(11-20) SrNiCu2 surface in R-3m, #166, 6.2 Å thin film; r2SCAN; mean NN distance 2.503 Å; slab thickness d between the centres of the outermost atoms 4.351 Å; minimum interatomic distance 2.341 Å
(110) ordered Ba0.5Ca0.5Au surface in Fm-3m, #225, 8.0 Å thin film; r2SCAN; mean NN distance 3.184 Å; slab thickness d between the centres of the outermost atoms 5.847 Å; minimum interatomic distance 3.113 Å
YNi2Ga, (11-20)-oriented film, around 12 Å in thickness, indices relative to the ordered structure's axes, outermost Ga exchanged for Sn; PBEsol; mean NN distance 2.474 Å; vertical distance between the top and bottom atoms 10.83 Å; distance from a substituent to the closest unsubstituted atom of the slab 2.505 Å
(100) ordered Ba0.5Sr0.5WO4 surface in I-4m2, #119, 3.9 Å thin film; HSE06; mean NN distance 1.901 Å; slab thickness d between the centres of the outermost atoms 2.715 Å; minimum interatomic distance 1.751 Å
(11-20) Ti6NO2 surface in P-31m, #162, 7.7 Å thin film; r2SCAN; mean NN distance 2.033 Å; slab thickness d between the centres of the outermost atoms 6.398 Å; minimum interatomic distance 1.966 Å
Zr5NbC6 in C2/m, (010) surface, 4.9 Å film; r2SCAN; mean NN distance 2.245 Å; slab thickness d between the centres of the outermost atoms 3.089 Å; minimum interatomic distance 2.218 Å
Ni2AuIn in I-4m2, (100) surface, 5.7 Å film; r2SCAN; mean NN distance 2.609 Å; slab thickness d between the centres of the outermost atoms 4.241 Å; minimum interatomic distance 2.561 Å
(100) LaZnPO surface in P4/nmm, #129, 12.0 Å thin film; HSE06; mean NN distance 2.355 Å; slab thickness d between the centres of the outermost atoms 10.13 Å; minimum interatomic distance 2.237 Å